surface reaction SiH$_2$_ads → SiH_ads + H_ads on single-crystal Ru(10-11) | RPBE//rev-vdW-DF2 (remark: not checked against measurements) | energy of reaction with all species adsorbed separately -0.82 eV
surface reaction CF$_2$O_ads → CFO_ads + F_ads on single-crystal W(110) | r²SCAN+rVV10//rev-vdW-DF2 (remark: not checked against measurements) | energy of reaction with all species adsorbed separately -1.98 eV
elementary step CCH$_2$CHC* + O* → CCHCHC* + OH* on Ir(111) | RPBE//rev-vdW-DF2 (remark: not checked against measurements) | energy of reaction with all species adsorbed separately 0.18 eV
CHCHO(ads) → HCO(ads) + CH(ads) on Mo(110) | RPBE//rev-vdW-DF2 (remark: not checked against measurements) | energy of reaction with all species adsorbed separately -0.53 eV
the reaction CH2CC* → CHCC* + H* on Si-terminated Mo5Si3(110) | r²SCAN+rVV10//rev-vdW-DF2 (remark: not checked against measurements) | energy of reaction with all species adsorbed separately 0.13 eV
surface reaction RhH(PF$_3$)$_2$_ads → Rh(PF$_3$)$_2$_ads + H_ads on single-crystal Rh(111) | rev-vdW-DF2 (remark: this method puts whole depositions too far uphill; a bond is so stretched that an adsorbate may be little more than its pieces; a ligand is bound by another atom than usual) | energy of reaction with all species adsorbed separately 0.05 eV
reaction Al(C2H5)2(EtCp)* → Al(C2H5)2* + (EtCp)* on Al/Ir-terminated IrAl(110) | optB88-vdW//rev-vdW-DF2 (remark: this method puts whole depositions too far uphill) | energy of reaction with all species adsorbed separately 0.06 eV
C4* (star) → CCC* + C* on NbSi$_2$(10-12) (Si-terminated), star-C4: three bare carbon atoms around a fourth | optB88-vdW//rev-vdW-DF2 (remark: not checked against measurements; the surface itself rearranges) | energy of reaction with all species adsorbed separately -0.02 eV
CH$_2$NH$_2$* decomposition to CH$_2$* + NH$_2$* on an Ni-terminated δ-Ni$_2$Si(100) slab with axes labelled so that b < a < c | rev-vdW-DF2 (remark: not checked against measurements) | energy of reaction with all species adsorbed separately -0.22 eV
SiH$_2$I$_2$* → SiH$_2$I* + I* on Si-terminated tetragonal MoSi$_2$(112) with 16.9 preadsorbed Si atoms/nm², supercell area of 1.24 nm² | optB88-vdW//rev-vdW-DF2 (remark: not checked against measurements; the surface itself rearranges; the layer rearranges into a lower form than its reference; the layer has a lower arrangement that the search missed) | energy of reaction with all species adsorbed separately -1.41 eV
the reaction NH2* → NH* + H* on Si-terminated CoSi2(111) | rev-vdW-DF2 (remark: not checked against measurements) | energy of reaction with all species adsorbed separately 0.80 eV
amorphous porous organosilicate (SiCOH) with a 2:3 molar ratio of methyl groups to silicon (Si$_{27}$C$_{18}$O$_{45}$H$_{54}$ structural model), reaction Si-CH3 + HCl → Si-Cl + CH4 of one molecule with one Si-CH3 bond, lowest among the bonds of this kind examined | r²SCAN+rVV10 (remark: this method missed its lab check on reaction energies; the glass is a bond-switching model) | reaction energy (relative to the gas-phase molecule and pristine glass, by-product in the gas phase, negative if exothermic) -1.11 eV
amorphous SiOCN containing 11 atomic percent hydrogen (modeled as Si$_{40}$O$_{40}$N$_{18}$C$_{10}$H$_{14}$), reaction Si-O + H2 → Si-H + H-O of one molecule with one Si-O bond, at one 1.68 Å bond picked for a low transition state, with the attacked Si bonded to 2 O, 1 N and 1 C, and the leaving O to 2 Si at an angle of 153° to the bond | PBE0-D3(BJ) on r²SCAN+rVV10 geometries (remark: the same calculation in r2SCAN+rVV10 missed its lab check on reaction energies; the glass is a bond-switching model) | energy of reaction from the separated gas molecule and glass, negative when energetically favored 0.23 eV
H atom transfer from adsorbed SiHI$_2$ to the Si-terminated TaSi$_2$(10-12) surface, leaving SiI$_2$* | r²SCAN+rVV10//rev-vdW-DF2 (remark: not checked against measurements) | energy of reaction with all species adsorbed separately -0.22 eV
CH$_3$N(CH$_3$)CH$_2$CH(CH$_2$)O(ads) → CH$_3$N(CH$_3$)CH$_2$CHCH$_2$(ads) + O(ads) on Al-terminated θ-phase CuAl$_2$(001) | optB88-vdW//rev-vdW-DF2 (remark: not checked against measurements; the surface itself rearranges) | energy of reaction with all species adsorbed separately -1.19 eV
reaction Ti(N(CH3)2)4* → Ti(CH3NCH2)(N(CH3)2)3* + H* on Si-terminated TiSi(210) (axes b < c < a) | rev-vdW-DF2 (remark: this method puts whole depositions too far uphill) | energy of reaction with all species adsorbed separately -0.03 eV